With r2SCAN, we obtain for Mn2NiPt9 (P-3m1, #164) (+1.6% isotropic strain within the (0001) plane) a lowest optical phonon frequency at Γ (imaginary shown as negative) of -73.61 cm-1.
With r2SCAN, we obtain for BaRuAs (P4/nmm) (+2% biaxial strain in the (001) plane, other dimensions held) a lowest optical phonon frequency at Γ (imaginary shown as negative) of 61.17 cm-1.